First-principles data

Compound, System, Functional, Remark, Thermochemical threshold energy at 0 K [eV]
electron-induced heterolytic cleavage CF3OH → CF2OH⁺ + F⁻ in the gas phase, parent molecule: trifluoromethanol, r2SCAN-D4//ωB97X-D3(BJ), not checked against measurements, 9.89
the gas-phase dissociative electron attachment e⁻ + i-C4H10 → tBu⁻ + H, parent molecule: isobutane, ωB97M-V//ωB97X-D3(BJ), not checked against measurements, 4.18
the gas-phase dissociative ionization e⁻ + Mo(C2H4) → Mo⁺ + C2H4 + 2 e⁻, -, CCSD(T)//ωB97X-D3(BJ), not checked against measurements, 7.80
gas-phase electron-impact dissociative ionization TaCl2Br2 + e⁻ → Cl⁺ + TaClBr2 + 2e⁻, -, PBE0-D3(BJ)//ωB97X-D3(BJ), not checked against measurements; a ground state's spin is unsure, 17.44
gas-phase dissociative ionization e⁻ + AlH2(iPr) → AlH2⁺ + iPr + 2 e⁻, -, ωB97M-V//ωB97X-D3(BJ), not checked against measurements, 10.05
fragmentation of gaseous Pb(OH) into Pb⁻ and OH upon electron attachment, -, ωB97M-V//ωB97X-D3(BJ), not checked against measurements, 2.41
gas-phase ion-pair formation e⁻ + AlCl(NEt2) → AlCl⁻ + NEt2⁺ (rearranged) + e⁻, -, ωB97M-V//ωB97X-D3(BJ), not checked against measurements, 6.73
gas-phase dissociative electron attachment e⁻ + Br2 → Br⁻ + Br, parent molecule: bromine, B2GP-PLYP-D3(BJ)//ωB97X-D3(BJ), not checked against measurements, -1.44
the gas-phase dissociative ionization e⁻ + Sb(CF3)2 → Sb(CF3)⁺ + CF3 + 2 e⁻, -, r2SCAN-D4//ωB97X-D3(BJ), not checked against measurements, 11.09
gas-phase dissociative electron attachment e⁻ + Al(NMe2) → Al + NMe2⁻, -, ωB97M-V//ωB97X-D3(BJ), not checked against measurements, 3.34
gas-phase dissociative ionization e⁻ + HfBr(NMe2) → Hf(NMe2)⁺ + Br + 2 e⁻, -, B2GP-PLYP-D3(BJ)//ωB97X-D3(BJ), not checked against measurements; the spin-orbit correction may lower a closed shell slightly too much, 10.44
gas-phase dissociative ionization e⁻ + ZnEt(SH) → ZnEt + SH⁺ + 2 e⁻, -, r2SCAN-D4//ωB97X-D3(BJ), not checked against measurements, 13.95
gas-phase electron-impact dissociative ionization SnH(NH2) + e⁻ → H⁺ + Sn(NH2) + 2e⁻, -, CCSD(T)//ωB97X-D3(BJ), not checked against measurements, 16.30
the gas-phase dissociative electron attachment e⁻ + AlHEt2 → AlEt2 + H⁻, -, r2SCAN-D4//ωB97X-D3(BJ), not checked against measurements, 2.75
the gas-phase dissociative electron attachment e⁻ + WH2F → WH2 + F⁻, -, ωB97M-V//ωB97X-D3(BJ), not checked against measurements, 2.53
the gas-phase ion-pair formation e⁻ + TeCl(OEt) → TeCl⁻ + OEt⁺ (rearranged) + e⁻, -, r2SCAN-D4//ωB97X-D3(BJ), not checked against measurements, 6.26